| compound | space group | system | functional | remark | result |
|---|---|---|---|---|---|
| Cu3AsS4 | P-43m | vanadium replacing copper, site fraction 1/12 | r2SCAN+SOC | - | DOS near EF (about ±0.4 eV) 0.315 states/eV per atom |
| Nb3CoSb | P21/m | - | mBEEF | - | calculated band gap Eg 0.00 eV |
| HfZr2CN2(001) | I4/mmm | 13.8 Å thick film | DFT-HSE06 | - | DOS near EF (about ±0.2 eV) 0.225 states/eV per atom |
| MnFeAl2 | I-4m2 | (100) surface, 3.6 Å film | DFT-HSE06 | doubtful | electron work function 3.84 eV |